Simulation summary

SrZrO3 in Amm2 by LDA → lowest zone-center optical phonon frequency (negative if imaginary) -34.81 cm⁻¹
monoclinic SnGeSi2O8 in C2 by LDA → calculated min. direct gap 3.162 eV